Within DFT (r2SCAN), Ni3Ge [I4/mmm] is found to have a nickel 3d occupation number per atom of 8.9, a centre of gravity of the occupied Ni 3d states with respect to the Fermi energy of -2.01 eV, a germanium 4s occupation number per atom of 1.5, a centre of gravity of the occupied Ge 4s states with respect to the Fermi energy of -10.19 eV, a germanium 4p occupation number per atom of 3.2 and a centre of gravity of the occupied Ge 4p states with respect to the Fermi energy of -4.95 eV.